With HSE06-D3(BJ)//r2SCAN+rVV10, we obtain for the etch step (*O)3SiF + Cl2(g) → (*O)2SiClF + *OCl (Cl2 breaking the Si-O back bond) on amorphous SiO<sub>2</sub> with a surface OH density of 4.1 nm⁻² (site: Si, initial bonds: F 1.58 Å, O 1.60 Å, O 1.61 Å, O 1.63 Å, bond broken: 1.63 Å, cell area: 1.45 nm²) (remark: one patch of a glass that a learned potential made; one site of one small amorphous model; the reference surface relaxed to a lower form; the surface is metastable, as it has a lower form) a theoretical gap between the highest occupied and lowest unoccupied levels of the thin slab before reaction, including surface states of 7.35 eV, a slab valence band maximum (VBM) including surface states, relative to vacuum, before reaction of -9.27 eV, a lowest unoccupied level of the slab relative to the vacuum level before reaction of -1.92 eV and a theoretical thin-slab band gap including surface states with the products adsorbed of 5.46 eV.
Calculations on the reaction SiH3Cl(g) → SiH2Cl* + H* (dissociative adsorption) at facing atoms of two dimer rows (bare Si and bare Si) on adsorbate-free Si(001)-(2 × 1) (periodic cell with a 2.36 nm² cross section) with HSE06-D3(BJ)//r2SCAN+rVV10 (remark: its electronic state is in doubt; its k-points omit Γ, so the gap may be too wide) yield a theoretical band gap of the thin slab with adsorbed products (surface states included) of 0.60 eV.
Calculations on the etch step (*N)2(*NH)SiF + HF(g) → (*N)2SiF2···*NH2 (HF adding across the Si-N back bond (to *NH); biaxially strained by -2%) on β-Si<sub>3</sub>N<sub>4</sub>(0001) with NH<sub>2</sub> and NH coverages of 6.0 and 6.0 nm⁻² (periodic slab with a lateral area of 1.44 nm²) with r2SCAN+rVV10 yield a theoretical gap between the highest occupied and lowest unoccupied levels of the thin slab before reaction, including surface states of 3.79 eV, a theoretical thin-slab band gap including surface states at the transition state of 4.02 eV and a theoretical thin-slab band gap including surface states with the products adsorbed of 3.83 eV.